Simulation summary

Task: estimate the r2SCAN with hybrid band edges result for amorphous Sn0.7Hf0.3O2 on GaN (remark: a learned potential made the glass; this method failed a lab check: barrier for electrons).
Answer: barrier height for electrons going from GaN to Sn$_{0.7}$Hf$_{0.3}$O$_2$ -0.439 eV

Task: estimate the r2SCAN+rVV10 with HSE06 band edges result for monolayer InSe on Cr(110) (remark: the sheet didn't stay whole; this method failed a lab check: a barrier's change between two contacts, against spectra).
Answer: Schottky barrier height for electrons 0.807 eV and Schottky barrier height for holes 1.605 eV

Q: What does r2SCAN+rVV10 with HSE06 band edges give for a Pd(111)/zircon-type YPO$_4$(100) stack?
A: The Schottky barrier height for electrons is 4.27 eV.

Q: What does r2SCAN+rVV10 with HSE06 band edges give for P63/mmc Tc(10-10) on Cmc21 SrBi2Ta2O9(110) (remark: this method failed a lab check: a barrier's change between two metals on one substrate)?
A: The Schottky barrier height for electrons is 0.29 eV and the Schottky barrier height for holes is 3.44 eV.